First-principles data

DFT (r2SCAN) gives MgTa2O6 (P321) a mean force-constant self-term for Mg of 186 N/m, a mean force-constant self-term for Ta of 506 N/m and a mean force-constant self-term for O of 241 N/m.